formula; symmetry; system; theory; remark; result
monoclinic Co₂MnTa₂V; C2/m, no. 12; -; GGA-PBEsol; -; cell volume per atom 12.9 Å3/atom
tetragonal AlN; P4₂/mnm, no. 136; -1.5% axial strain in the [110] direction; SCAN; -; "E_strain 2.472 meV/atom; uniaxial stress σ (positive in tension) -4.793 GPa"
YZnSn2; P4/nmm; +1% biaxial strain in the (001) plane, other dimensions held; MACE-MPA-0 (machine-learned potential); -; "E_strain 2.286 meV/atom; half-trace of the in-plane stress tensor (compression negative) 1.509 GPa"
orthorhombic B₄Ni₃Rh₃Sc₂; Cmmm, no. 65; -; HISS; -; "mean density of states in a window of roughly ±0.4 eV centred on EF 0.246 states/eV per atom; shear modulus (VRH average) 133.4 GPa; VRH Young's modulus 337.4 GPa; highest zone-center phonon frequency of the computed cell 791.4 cm⁻¹; polycrystalline Poisson's ratio ν (Hill average) 0.264; longitudinal sound velocity vl (polycrystalline) 7.430 km/s"
hexagonal BFe; P6̄m2, no. 187; -; optB88-vdW; without LO-TO splitting; top zone-centre optical mode 613 cm⁻¹
cubic Mo₅V₃; Im3̄m, no. 229; -; optB88-vdW; -; cell volume per atom 14.8 Å3/atom
tetragonal NbO₄Sc; I4₁/amd, no. 141; -; GGA-PBEsol; -; cell volume per atom 12.9 Å3/atom
orthorhombic IrMnNiV; Pmmm, no. 47; +1% axial strain in the [100] direction; optB88-vdW; doubtful; net spin moment 0.43 μB/atom
CrMoSi4C6; P3m1; -; r²SCAN+SOC; -; "mean density of states in a window of roughly ±0.4 eV centred on EF 0.199 states/eV per atom; highest spin magnetic moment among all atomic sites 2.221 μ_B; maximum magnitude of the site-projected orbital moment 0.018 μ_B"
orthorhombic AlGaScZn₂; Imm2, no. 44; -; PBEsol+SOC; -; mean density of states in a window of roughly ±0.2 eV centred on EF 0.245 states/eV per atom
1T-HfS2; P-3m1; -; rev-vdW-DF2; doubtful: two programs disagree under rev-vdW-DF2; κL along the c axis at 300 K 3.242 W/(m K)
orthorhombic B₄Ti₃Zn; Pmmm, no. 47; -; PET-OMAD-S (machine-learned potential); -; min. optical phonon freq. at Γ (imag. as negative) 172.4 cm⁻¹